DFT results

- Lu3HfPt4Sn4 in No. 121: r2SCAN, with independent particles film's extinction coefficient k at 193 nm 2.18, film's refractive index n at 193 nm 1.88, thickness for an optical density of 3 at 193 nm 49 nm
- MoOs6 in No. 176: r2SCAN, with independent particles film's extinction coefficient k at 193 nm 3.11, film's refractive index n at 193 nm 1.18
- SiTeS in No. 154: r2SCAN with the gap of HSE06, with independent particles film's extinction coefficient k at 193 nm 1.27, film's refractive index n at 193 nm 2.10
- LiMgPt6 in No. 225: r2SCAN, with independent particles film's extinction coefficient k at 193 nm 1.69, film's refractive index n at 193 nm 1.39